| Crystal | Functional | Remark | Result |
|---|---|---|---|
| cubic Y2C3(100) on a tetragonal SnO(001) substrate | r2SCAN+rVV10 | this method failed a lab check: work of separation | work of separation per unit area 0.74 J/m^2 |
| orthorhombic Na3AgO2(110) deposited on orthorhombic Zn2SnO4(001) [spinel (100)] | r2SCAN+rVV10 with HSE06 band edges | - | valence band offset E_v(Na3AgO2) − E_v(Zn2SnO4) 0.94 eV; conduction band offset E_c(Na3AgO2) − E_c(Zn2SnO4) 0.42 eV |
| 6H-SiC(0001)–Ti3AlC2 interface | r2SCAN with HSE06 band edges | this method failed its lab check | n-type Schottky barrier 0.91 eV; p-type Schottky barrier 2.00 eV |
| tetragonal Pt2Si(100) on a tetragonal Ba2SnO4(001) substrate | r2SCAN+rVV10 | this method failed a lab check: work of separation | work of separation per unit area 1.07 J/m^2 |
| BaSn0.25Ti0.75O3/PbHfO3 on PbHfO3(001) | a dielectric-dependent hybrid+SOC | this method failed a lab check: barrier for electrons | conduction band offset E_c(PbHfO3) − E_c(BaSn0.25Ti0.75O3) 0.702 eV |
| Si/Ge0.34375Si0.65625 interface, pseudomorphic on Si0.9375Ge0.0625(001) | HSE06+SOC | - | conduction band offset E_c(Ge0.34375Si0.65625) − E_c(Si) 0.154 eV; valence band offset E_v(Si) − E_v(Ge0.34375Si0.65625) -0.332 eV; calculated bandgap of Si 1.083 eV; calculated bandgap of Ge0.34375Si0.65625 0.904 eV |
| W(110) (Im-3m) on a tetragonal CuAl2(110) substrate | r2SCAN+rVV10 | - | work of separation per unit area 4.31 J/m^2; shortest interatomic distance across the interface 2.61 Å; work function of W minus that of CuAl2 0.32 eV |
| trigonal CaZn2As2(10-11) deposited on cubic PtP2(100) | r2SCAN+rVV10 with HSE06 band edges | - | valence band offset E_v(CaZn2As2) − E_v(PtP2) 0.61 eV; conduction band offset E_c(CaZn2As2) − E_c(PtP2) 0.07 eV |